rev-vdW-DF2//r2SCAN+rVV10 run on Ge(110) with a full top-site H termination (one H per top Ge atom) after adsorbing 0.7 HCl per nm², 1.36 nm² cell (remark: a rebuilt layer, which a real surface needn't reach; r2SCAN+rVV10 missed its lab check on level shifts) finished: vacuum potential energy step change from the unmodified surface, relative to the deep-slab potential = 0.25 eV
r2SCAN+rVV10 on rev-vdW-DF2 geometries run on bare GaN(10-10), ordered monolayer of the carboxylic acid C13H10O2 (R-COOH → RCOO* + H*, R = biphenyl-4-yl, H* on a surface anion), 2.43 molecules per nm², 2 per cell (remark: not checked against measurements) finished: SAM formation energy per molecule vs the unfunctionalized surface and gas-phase precursor (negative if exothermic) = -4.33 eV
r2SCAN+rVV10 run on amorphous phase of HfSiO4, reaction Hf-O + CH3OH → Hf-OCH3 + H-O of one molecule with one Hf-O bond, at one 2.11 Å bond picked as typical, with the attacked Hf bonded to 6 O, and the leaving O to 1 Si and 2 Hf at angles of 92° and 135° to the bond, with the molecule beside it, before it reacts (remark: a learned potential made the glass) finished: Hf(attacked)–O(leaving) distance = 2.08 angstrom, internuclear distance r between the attacked hafnium and the oxygen of the attacking molecule = 2.21 angstrom, separation of the migrating hydrogen from the molecule-derived oxygen = 0.98 angstrom, interatomic distance between the departing O and the migrating H = 2.79 angstrom
r2SCAN ΔSCF on r2SCAN+rVV10 geometries run on hydroxylated w-ZnO(0001) with a bridging OH coverage of 5.6 nm⁻², surface Zn atom (bonded to 4 O; 1.2 Å below the adsorbate-free surface's top heavy atom; one of 2 alike) beside the adsorbed product of the step O-H* + In(acac)3 → O-In(acac)2* + Hacac, coverage 0.92 per nm² (remark: its lab check passed, but had no case like this; the slab has an unscreened polarization field; the slab's own field lowers the top's lines by roughly 0.2 eV against the substrate's; the product may have lower forms) finished: Zn 2p3/2 relative binding energy (substrate line set to zero) = 0.30 eV, ΔBE_initial(Zn 2p3/2) vs. substrate peak = 0.19 eV
hybrid DFT (HSE06) run on V_N near the HfO2/GaN(0001) interface, 0.9 Å into the GaN from interface 2, the N face, (000-1), of GaN against HfO2, at a site bonded to 3 Ga + 1 Hf (remark: one site in one model; the defect moves or rebonds away from this site; includes a wider rearrangement of the stack; this method missed its lab check) finished: Et − Ev (+3/-1), GaN = 2.89 eV, CTL (+3/-1) depth below the GaN CBM = 0.32 eV, ε(+3/-1) − E_VBM, a-HfO2 = 3.57 eV, E_CBM(a-HfO2) − ε(+3/-1) = 1.98 eV
r2SCAN on HSE06 geometries run on rutile germanium(IV) oxide, Ga_Ge defect, charge 0, spin 1/2, about Cs symmetry, nucleus: O with 2 Ge at 1.97 to 2.00 Å and 1 Ga at 2.06 Å, with the most spin finished: ¹⁷O quadrupole coupling constant = -3.02 MHz, Voronoi atomic spin population ρ = 0.461 electrons
DFT (r2SCAN) run on V diffusion along the Σ7 (21-30)[0001] symmetric tilt grain boundary in hcp Ru (remark: this method missed its lab check; may depend on the cell's width) finished: V interstitial(cy) migration barrier along [4-510] = 3.35 eV
transition-state theory on rev-vdW-DF2 on r2SCAN+rVV10 geometries run on amorphous phase of Sc2O3, one H2 molecule (remark: not checked against measurements; a learned potential made the glass; for the intact gas, which may also react with the glass; uncertain by an order of magnitude or more; a real film may be far more permeable; in some cells the top is approximate, as no saddle converged, or a lower path may be missing) finished: dilute-gas permeability at 25 °C (log10 of the value in mol/(m s Pa), median of 5 cells) = -50.2, dilute-gas permeability at 200 °C (log10 of the value in mol/(m s Pa), median of 5 cells) = -36.8, dilute-gas permeability at 400 °C (log10 of the value in mol/(m s Pa), median of 5 cells) = -30.0
RPBE on r2SCAN+rVV10 geometries run on a shorted capacitor of polar (Pca21) Hf0.5Zr0.5O2 (111) between Ru(0001) electrodes, 6 cation planes thick, ordered alloy, hcp Ru strained to fit the film, abrupt single-domain model, polarization counted from cubic fluorite, with Nb in place of the metal of the electrode's first plane at its top interface, polarized away from the top interface (remark: not checked against measurements) finished: out-of-plane electric field E_film (negative if opposed to the polarization P) = 6.5 MV/cm
LDA + Kubo-Greenwood on PBEsol geometries run on copper dialuminide (No. 140), randomly distributed substitutional Hf on Al sites, 2.9 per 100 lattice sites, or 4% of the Al sites, atoms at rest, averaged over directions (remark: many defects may have changed form on relaxing) finished: ρ0 = 28.1 μΩ cm, ratio of residual resistivity ρ0 to defect content = 9.8 μΩ cm per % of sites
PBE0-D3(BJ)//ωB97X-D3(BJ) run on gas-phase dissociative ionization e⁻ + MnCp(CO)(NCMe) → Mn(CO)(NCMe)⁺ (rearranged) + Cp + 2 e⁻, NCMe: acetonitrile (remark: not checked against measurements; a ground state's spin is unsure) finished: thermochemical threshold at 0 K = 8.36 eV
harmonic transition-state theory on RPBE//rev-vdW-DF2 run on reaction Co(CO)3(NO)* + O* → Co(CO)2(NO)* + CO2* on the Co(0001) surface (remark: a ligand is bound by another atom than usual; the path's real top is probably higher; only an estimate, as no saddle converged) finished: log10 of the backward rate constant in site⁻¹ s⁻¹ at 300 °C and unit coverages = 2.9
PBEsol (partly with r2SCAN force constants) + T-matrix run on gallium monoarsenide, I_As defect, charge +2 (remark: not checked against measurements; the defect's scattering is probably a little low; a charged defect's resonance can depend on the cell's size) finished: ν_res, lowest resonant scattering frequency of phonons, sharp or broad, from phase shifts = 3.4 THz
transition-state theory on RPBE//r2SCAN+rVV10 run on pristine MgO(100), etch step SOCl2(g) → Cl (on 1 Mg) + SOCl (on 2 Mg and 1 O), with the surface's Mg-O parted (SOCl2 breaking its S-Cl bond), 1.41 nm² cell (remark: not checked against measurements; a lower path may exist) finished: base-10 logarithm of the reaction rate in s⁻¹ per unoccupied site, starting from the gaseous reactant at 1 Torr and 25 °C = -15.1, base-10 logarithm of the reaction rate in s⁻¹ per unoccupied site, starting from the gaseous reactant at 1 Torr and 250 °C = -8.5, base-10 logarithm of the reaction rate in s⁻¹ per unoccupied site, starting from the gaseous reactant at 1 Torr and 600 °C = -4.7
hybrid DFT (HSE06) run on beta-gallium sesquioxide, (Sn_Ga + C_O) complex, charge 0, spin 1/2, on the Ga site with 6 O at a mean 2.00 Å and the O site with 3 Ga at a mean 1.87 Å, about Cs symmetry, nucleus: O with 4 Ga at 1.89 to 2.09 Å, 2.98 Å from the atom with the most spin, mean of 2 alike (remark: this charge is never the stable one) finished: local p-channel spin population (PAW-sphere projection) = 0.005 electrons
optB88-vdW//rev-vdW-DF2 run on bond-breaking step CH3CH* → CH3* + CH* on C54-TiSi2(131) (a < b < c) terminated in Si/Ti (remark: the same calculation in rev-vdW-DF2 missed its lab check) finished: energy barrier for the surface reaction from the adsorbed initial state = 1.26 eV
ωB97M-V/SMD//B3LYP-D4 run on the aqueous cleavage of the Sn-O bond of SnF3-OSn(OH)3 (a cluster model of SnO2) by HF, 3 further explicit waters, etchant at 1 mol/L, a path on which the metal first binds the new group (remark: this method missed its lab check; includes the metal's uptake of water; the metal may hold too few waters; forms with a further bridge, which can be much lower, were left out) finished: G(reactant complex) − G(separated reactants) at 25 °C = -139.6 kJ mol⁻¹, Gibbs energy of activation for TS1 measured from the separated reactants (Sn-F formation and H transfer, 25 °C) = -104.0 kJ mol⁻¹, relative Gibbs energy ΔG of the intermediate (bond uncleaved, incoming non-water group bound to the metal, 25 °C, separated reactants as zero) = -181.8 kJ mol⁻¹, ΔG of TS2 vs. separated reactants (Sn–O cleavage, 25 °C) = -112.5 kJ mol⁻¹, G(product complex) − G(separated reactants) at 25 °C = -148.3 kJ mol⁻¹
DFT (r2SCAN) run on columbium, Sc_Nb defect (remark: the same calculation in PBEsol missed its lab check) finished: relaxation volume ΔV_rel = 4.0 Å3, slope of the defect formation energy versus biaxial strain in the (110) plane (tensile positive) = -21 meV/%, strain coefficient of the formation energy for uniaxial stress along [100], tension positive = -13 meV/%
PBEsol on HSE06 geometries run on disilicon dinitride oxide (No. 36), Mn_Si defect, charge +1, spin 1, about C1 symmetry, nucleus: Si with 1 O at 1.61 Å and 3 N at 1.71 to 1.76 Å, 3.0 Å from the atom with the most spin, mean of 2 alike finished: Voronoi atomic spin population ρ = 0.011 electrons
ωB97M-V/SMD//B3LYP-D4 run on the aqueous cleavage of the Si-O bond of Si(OSiH3)3-OH (a cluster model of SiO2) by water (helped by H2SO4), 3 further explicit waters, etchant at 1 mol/L, its parts already together, associative path (remark: this method missed its lab check) finished: largest free energy barrier at 25 °C measured from the reactants or any preceding minimum = 72.7 kJ mol⁻¹, log10 of the reaction rate per bond in 1/s from the Eyring equation at 25 °C with the preassociated etchant complex at 1 M = 0.1
rev-vdW-DF2//r2SCAN+rVV10 run on bare α-quartz SiO2(0001), closed by siloxane bridges, etch step (*O)SiF3 + H2O(g) → *OH + SiF3(OH)(g) (H2O breaking the last Si-O back bond; once the site has reacted with 3 HF), 1.44 nm² cell (remark: r2SCAN+rVV10 missed its lab check on barriers) finished: activation energy from the adsorbed state = 1.26 eV, transition-state energy relative to the separated reactants = 0.67 eV, reverse activation barrier with respect to the adsorbed final state = 1.16 eV
r2SCAN on HSE06 geometries run on diamond (carbon), Pd_C defect, charge -1, spin 3/2, about Td symmetry, nucleus: C with 4 C at 1.54 Å, 4.62 Å from the atom with the most spin, mean of 4 alike (remark: in a test radical the isotropic part was over 25% off the all-electron value) finished: ¹³C isotropic hyperfine parameter a_iso = 2.18 MHz, ¹³C anisotropic hyperfine parameter b (A∥ = a + 2b) = 0.12 MHz
r2SCAN molecular dynamics run on HBr-modified a-HfO2 (0.8 HBr per nm² added to the bare surface), recoil ejection of OH from the surface, kick along the outward normal to the group OH as a whole, which has 2 O-Hf bonds to the surface and whose O lies 1.17 Å below the highest atom, 1.19 nm² cell at 0 K, one trajectory after a recoil of 8.44 eV (remark: a learned potential made the glass) finished: PE gain (t = 62.64 fs) = 6.47 eV, PE gain (t = 79.29 fs) = 6.62 eV
a mean-field microkinetic model on RPBE//rev-vdW-DF2 (worse than guessing on published processes) run on Rh(Me-amd)(CO)2/O3/H2 thermal ALD process for Rh on Rh(111), doses: 10 Pa for 2 s then 100 Pa for 10 s then 100 Pa for 10 s, with 5 s purges, Me-amd: N,N'-dimethylacetamidinate (remark: this model missed its lab check; depends on steps whose barriers are unknown; the model has no sink for the precursor's carbon, so any that stays limits growth; no growth of Rh; that may be false, as this functional puts deposition too far uphill) finished: net Rh atom uptake per ALD cycle at 100 °C = 0.043 atoms/nm²
HISS run on O vacancy near the interface of SiO2 on polar 4H-SiC surfaces, 1.2 Å into the amorphous SiO2 from interface 2, the C face, (000-1), of 4H-SiC against SiO2, total charge 0, reaction: among the atoms of Si-Si + H2, a step that breaks H-H and forms Si-H and Si-H (remark: one path at one site in one model; a more direct path may be much lower; not checked against measurements) finished: transition-state energy relative to the isolated neutral site and gas-phase H2 = 0.79 eV
ωB97M-V/SMD//B3LYP-D4 run on aqueous InCl2(H2O)-OIn(OH)2(H2O) + HF + H3O⁺ reaction (In–O cleavage, In2O3 cluster model), 3 further explicit waters, etchant at 1 mol/L, its parts already together, a path on which the metal first binds the new group (remark: this method missed its lab check; a structure keeps a stray imaginary mode; includes the metal's uptake of water; the metal may hold too few waters; forms with a further bridge, which can be much lower, were left out) finished: G(reactant complex) − G(separated reactants) at 25 °C = -124.3 kJ mol⁻¹
r2SCAN+rVV10 run on amorphous phase of GeSe, reaction Ge-Se + HF → Ge-F + H-Se of one molecule with one Ge-Se bond, at one 2.37 Å bond picked for a low transition state, with the attacked Ge bonded to 2 Se and 2 Ge, and the leaving Se to 2 Ge at an angle of 113° to the bond (remark: a learned potential made the glass; other bonds change too; the highest of 2 saddles; the attacked bond doesn't fully break) finished: ZPE correction to the TS energy (relative to the gas-phase molecule and the empty glass) = -0.03 eV
r2SCAN+rVV10 run on (001) surface of monoclinic ZrO2, hydroxylated with 7.5 bridging OH per nm², reaction O-Ti(NMe2)3* + H2O → O-Ti(NMe2)2(OH)* + HNMe2 (co-reactant's ligand exchange; following O-H* + Ti(NMe2)4 → O-Ti(NMe2)3* + HNMe2; the grafted Ti is bonded to two O and one OH of the surface), 1.07 nm² cell (remark: charges from the smooth valence density) finished: q_Bader(reacting Ti) at the TS = 2.20 e, q_Bader(reacting N) at the TS = -1.24 e, q_Bader(reacting O) at the TS = -1.27 e, q_Bader(reacting H) at the TS = 0.58 e
DFT (r2SCAN) run on boron monoarsenide (No. 216), in shear on (001) along [110], other stresses relaxed finished: energy increase ΔE relative to the unsheared crystal at 21% shear strain = 270.9 meV per atom, energy increase ΔE relative to the unsheared crystal at 24.5% shear strain = 354.6 meV per atom, energy increase ΔE relative to the unsheared crystal at 26.2% shear strain = 396.7 meV per atom, energy increase ΔE relative to the unsheared crystal at 26.7% shear strain = 407.7 meV per atom, energy increase ΔE relative to the unsheared crystal at 27.1% shear strain = 416.7 meV per atom, energy increase ΔE relative to the unsheared crystal at 27.6% shear strain = 426.6 meV per atom
r2SCAN ΔSCF on HSE06 geometries run on SiO2/Si(111) stack, O atom (bonded to 2 Si at 1.63 to 1.66 Å with an angle of 137°; 3.3 Å from the defect's centre; 0.8 Å into the amorphous SiO2 from the interface) at interstitial H (charge 0; spin moment 1 μB; 2.0 Å into the amorphous SiO2 from the interface) in a stack (remark: atoms' shifts narrowly missed their lab check; one small model of the interface; the mean of any spin-split line; a bond of the stack has broken) finished: O 1s CLS vs. mean BE inside defect-free a-SiO2 = -1.11 eV
optB88-vdW//rev-vdW-DF2 run on the reaction Hf(NH)F* → HfNF* + H* on Hf/N-terminated HfN(100) (remark: this method puts whole depositions too far uphill) finished: reaction energy at infinite separation of the adsorbed species = 0.30 eV
harmonic transition-state theory on r2SCAN+rVV10//rev-vdW-DF2 run on H transfer to the surface (CoH(PF3)4* → Co(PF3)4* + H*) on the Si-terminated CoSi2(111) slab with a preadsorbed Cl layer of 5.4 atoms nm⁻², 1.49 nm² cell (remark: the same calculation in rev-vdW-DF2 missed its lab check on clean surfaces' barriers; only an estimate, as no saddle converged; may be too fast, as any rise to the separated fragments isn't counted) finished: log10 k_fwd (s⁻¹) at 200 °C = 1.8, log10 k_fwd (s⁻¹) at 300 °C = 3.7, log10 k_fwd (s⁻¹) at 400 °C = 5.0, log10(reaction probability per collision from the gas) at 300 °C, site blocking by the layer ignored = -7.0